Computed values

## the aqueous cleavage of the Si-O bond of Si(CH2CH2CF3)(CH3)2-OSiH3 (a cluster model of a silylated oxide or low-k film) by OH⁻, 3 further explicit waters, etchant at 1 mol/L, associative path
ωB97M-V/SMD//B3LYP-D4 results
remark: this method missed its lab check
Gibbs energy of the reactant complex relative to the separated reactants (25 °C): 32.3 kJ/mol
Gibbs energy of the first transition state relative to the separated reactants (Si-O forms, 25 °C): 69.7 kJ/mol
Gibbs energy of the intermediate relative to the separated reactants (adduct, 25 °C): 61.7 kJ/mol
Gibbs energy of the second transition state relative to the separated reactants (Si-O breaks, 25 °C): 65.5 kJ/mol
Gibbs energy of the product complex relative to the separated reactants (25 °C): 3.2 kJ/mol

## reaction in water of the HF₂⁻ anion with the silicon nitride model compound Si(OH)₃-NHSiH₃ to break the Si–N bond, associative path, 1 extra explicit water, 1 M etchant
ωB97M-V/SMD//B3LYP-D4 results
remark: this method missed its lab check; with so few waters the separated reactants lie too high, so the etchant seems too reactive
Gibbs energy of the reactant complex relative to the separated reactants (25 °C): 6.3 kJ/mol
Gibbs energy of the first transition state relative to the separated reactants (Si-F forms, 25 °C): 34.8 kJ/mol
Gibbs energy of the first intermediate relative to the separated reactants (adduct, 25 °C): 19.7 kJ/mol
Gibbs energy of the second transition state relative to the separated reactants (2 H transfers, 25 °C): 62.0 kJ/mol
Gibbs energy of the second intermediate relative to the separated reactants (adduct, 25 °C): 7.3 kJ/mol
Gibbs energy of the third transition state relative to the separated reactants (Si-N breaks, 25 °C): 11.7 kJ/mol

## aqueous Si–N hydrolysis (cluster: Si(OH)₃-NHSi(CH₃)₃, model for: SiCN, reagent: H2O, assisting species: H₃PO₄), 3 added explicit waters, c(etchant) = 1 mol/L, along the associative path
r2SCAN-D4/SMD//B3LYP-D4 results
remark: this method missed its lab check
Gibbs energy of the reactant complex relative to the separated reactants (25 °C): -13.4 kJ/mol
Gibbs energy of the first transition state relative to the separated reactants (Si-O forms, 25 °C): 22.2 kJ/mol
Gibbs energy of the first intermediate relative to the separated reactants (adduct, 25 °C): 15.9 kJ/mol
Gibbs energy of the second intermediate relative to the separated reactants (adduct, 25 °C): 8.6 kJ/mol
Gibbs energy of the third transition state relative to the separated reactants (Si-N breaks, 25 °C): 22.4 kJ/mol
Gibbs energy of the product complex relative to the separated reactants (25 °C): -69.6 kJ/mol

## cleavage of the Ge–O bond by aqueous HF₂⁻ in the Ge(OH)₃-OGe(OH)₃ cluster model of GeO₂, without additional explicit water molecules, etchant 1 mol L⁻¹, associative route
PBE0-D3(BJ)/SMD//B3LYP-D4 results
remark: this method missed its lab check; with so few waters the separated reactants lie too high, so the etchant seems too reactive
Gibbs energy of the reactant complex relative to the separated reactants (25 °C): -18.9 kJ/mol
Gibbs energy of the first transition state relative to the separated reactants (Ge-F forms, 25 °C): 2.5 kJ/mol
Gibbs energy of the intermediate relative to the separated reactants (adduct, 25 °C): -9.8 kJ/mol
Gibbs energy of the product complex relative to the separated reactants (25 °C): -33.1 kJ/mol